Calculated properties

Calculations on Co3Be5 in Cmmm with r²SCAN yield a shear modulus of 123 GPa and a Young's modulus of 304 GPa.
With r²SCAN, we obtain for Lu2Co3Al in R-3m a shear modulus of 48 GPa and a Young's modulus of 125 GPa.
With r²SCAN+rVV10, we obtain for CaCu2Si2 in No. 139 a shear modulus of 63 GPa and a Young's modulus of 157 GPa.
Calculations on Zn4Se3S in No. 215 with r²SCAN+rVV10 yield a shear modulus of 31 GPa and a Young's modulus of 81 GPa.
Calculations on NaCdSbS3 in No. 15 with r²SCAN+rVV10 yield a shear modulus of 17 GPa and a Young's modulus of 43 GPa.
With r²SCAN+U+rVV10, we obtain for Mg7Sb10O18Br8 in P-1 a shear modulus of 15 GPa and a Young's modulus of 39 GPa.
With r²SCAN+rVV10, we obtain for ZrGa2-type TiAl2 a shear modulus of 91 GPa and a Young's modulus of 217 GPa.
With r²SCAN, we obtain for Cu16OsMo7O32 in No. 1 a shear modulus of 19 GPa and a Young's modulus of 51 GPa.